| crystal | space group | functional | result |
|---|---|---|---|
| monoclinic LiSc2Br6 | C2/c | HSE06 hybrid DFT | sizes of the largest moments within atomic spheres (Sc) 0.32 μB |
| orthorhombic CaMg5Pt2 | Immm | r2SCAN meta-GGA | interband ε2 (3 eV) 4.9; interband ε2 (5 eV) 2.9 |
| 6H-Ba3Cr2WO9 | P6_3/mmc | r²SCAN+U | elastic constant (C11) 254 GPa; elastic constant (C12) 81.0 GPa; elastic constant (C13) 77.0 GPa; elastic constant (C33) 286 GPa; elastic constant (C44) 80.7 GPa |
| tetragonal Ni2Au2In | P4/mbm | r2SCAN meta-GGA | interband ε2 (3 eV) 17; interband ε2 (5 eV) 6.9 |
| tetragonal ZnAu2O4 | I4_1/a | r2SCAN meta-GGA | distance to the next valence band 0.00 eV |
| triclinic PbFeCr2F8 | P-1 | r²SCAN+U | net magnetic moment 0.33 μB per atom |
| triclinic PbCuAsO4 | P-1 | r²SCAN shifted to the HSE06 gap | refractive index at 589 nm (at 41° from c) 2.01; refractive index at 589 nm (at 47° from a) 2.11; refractive index at 589 nm (at 14° from b) 2.12 |
| monoclinic Ti3TaMo | C2/m | r2SCAN meta-GGA | states at Fermi level with spin-orbit coupling 1.16 per eV per atom |
| trigonal Sc8Au2C3N3 | P-3m1 | r2SCAN meta-GGA | unscreened plasma energy of free electrons 2.74 eV; least unscreened plasma energy over polarisations 0.54 eV; lowest plasmon 12.46 eV; plasmonic quality −ε1/ε2 at 633 nm 0.13; sunlight absorbed by an opaque piece 49 %; daylight through a 10 nm film 39 % |
| monoclinic In4Sn3Bi2 | C2/m | r²SCAN+rVV10 | plasma frequency 5.61 eV; rms Fermi velocity 8.44 ×10⁵ m/s; resistivity times mean free path 14.3 ×10⁻¹⁶ Ω m²; lowest plasma frequency 5.06 eV; highest plasma frequency 6.07 eV; resistivity times mean free path along best axis 12.7 ×10⁻¹⁶ Ω m² |
| tetragonal MgZr4Pd5 | P4/mmm | r2SCAN meta-GGA | formation energy -0.61 eV per atom |
| monoclinic C9H18N2O3S | P2_1 | r²SCAN+rVV10 shifted to the HSE06 gap | refractive index at 589 nm (along b) 1.64; refractive index at 589 nm (at 29° from c) 1.65; refractive index at 589 nm (at 33° from a) 1.67 |